[LDA+SOC] zirconium disulfide (ZrS2), sheet: electron affinity (EA) = 5.57 eV
[optB88-vdW] gallium(II) sulfide (GaS), sheet, two layers, parallel, S over Ga: electron affinity (EA) = 4.12 eV
[rev-vdW-DF2] GeBiSbTe4, sheet (remark: doubtful): electron affinity (EA) = 4.99 eV
[PBE+D3(BJ)] cadmium chloride (CdCl2), sheet, two layers, parallel, Cl over a deeper Cl: electron affinity (EA) = 4.23 eV
[HSEsol] bismuth telluride (Bi2Te3), sheet: electron affinity (EA) = 4.34 eV
[HSE06] LaLuGeI2, sheet, two layers, turned 180°, I over Lu (remark: doubtful: the run may have ended in a false, metastable or unconverged electronic or spin state): electron affinity (EA) = 4.07 eV
[PBE+D3(BJ)] Bi2SSe2, sheet, two layers, parallel, Se over Bi: electron affinity (EA) = 5.01 eV
[LDA] HfS2, sheet, two layers, turned 180°, S over Hf (remark: doubtful): electron affinity (EA) = 5.47 eV
[rev-vdW-DF2] molybdenum ditelluride (MoTe2), sheet, two layers, parallel, Te over Te: electron affinity (EA) = 4.01 eV
[rev-vdW-DF2] tungsten ditelluride (WTe2), sheet: electron affinity (EA) = 3.83 eV
[PBE+D2] BN, sheet, two layers, parallel, N over B (remark: doubtful): electron affinity (EA) = 1.28 eV
[revPBE+D3(BJ)] BiSbSe2Te, sheet, two layers, turned 180°, Se over Sb: electron affinity (EA) = 4.47 eV
[PBE+D3(BJ)] InGaSe2, sheet, two layers, turned 180°, Se over Se (remark: doubtful): electron affinity (EA) = 4.58 eV
[HSE06@PBE] Hf2N2IBr, sheet, two layers, parallel, I over Br (remark: doubtful): electron affinity (EA) = 4.29 eV
[LDA] In2SeS, sheet, two layers, parallel, Se over a hollow (remark: doubtful): electron affinity (EA) = 5.24 eV
[r2SCAN+D3(BJ)] WSTe, sheet, two layers, turned 180°, S over W (remark: doubtful): electron affinity (EA) = 3.06 eV
[PBE+D3(BJ)] indium monotelluride (InTe), sheet, two layers, turned 180°, Te over In: electron affinity (EA) = 4.06 eV
[optB88-vdW] ZrSSe, sheet, two layers, turned 180°, S over Zr (remark: doubtful): electron affinity (EA) = 5.62 eV
[rVV10] PbSe, sheet, two layers, parallel, Pb over a hollow (remark: doubtful): electron affinity (EA) = 5.90 eV
[HSE06] SnS2, sheet, two layers, turned 180°, S over Sn: electron affinity (EA) = 5.05 eV
[HSE06@PBE] thallium(I) oxide (Tl2O), sheet, two layers, parallel, Tl over Tl: electron affinity (EA) = 4.00 eV
[PW91] SnBiSbTe4, sheet, two layers, parallel, Te over a deeper Te: electron affinity (EA) = 4.40 eV
[HSEsol] gallium selenide (GaSe), sheet: electron affinity (EA) = 3.52 eV
[LDA] germanium carbide (GeC), sheet, two layers, parallel, C over C: electron affinity (EA) = 3.57 eV
[HSE06] molybdenum disulfide (MoS2), sheet, two layers, parallel, S over a hollow (remark: doubtful): electron affinity (EA) = 4.00 eV
[PBEsol+D3] InGaSSe, sheet, two layers, parallel, Se over S: electron affinity (EA) = 4.52 eV
[optB88-vdW] indium monosulfide (InS), sheet, two layers, turned 180°, S over a hollow: electron affinity (EA) = 5.14 eV
[HSE06] MoSSe, sheet, two layers, turned 180°, S over a hollow (remark: doubtful): electron affinity (EA) = 3.47 eV
[HSEsol] lead iodide (PbI2), sheet, two layers, turned 180°, I over a deeper I: electron affinity (EA) = 3.83 eV
[LDA] WSeTe, sheet, two layers, turned 180°, Te over W (remark: doubtful): electron affinity (EA) = 4.76 eV
[optB88-vdW] tungsten disulfide (WS2), sheet: electron affinity (EA) = 4.10 eV
[r2SCAN+rVV10] Cr2Se2Te, sheet (remark: doubtful): electron affinity (EA) = 5.34 eV